DFT results

According to r2SCAN, NbW4 (C2/m) has a plasma frequency of 6.88 eV, a Fermi-surface rms average of vF of 8.97 ×10⁵ m/s, a resistivity–mean free path product (ρλ) of 9.78 ×10⁻¹⁶ Ω m², a min. plasma freq. of 6.77 eV, a max. plasma freq. of 7.05 eV and a ρλ along the most favorable axis of 9.23 ×10⁻¹⁶ Ω m².
At the r2SCAN level, tetragonal CoMn2Ti3 (P4/mmm, tetragonal) shows a B0 of 136 GPa.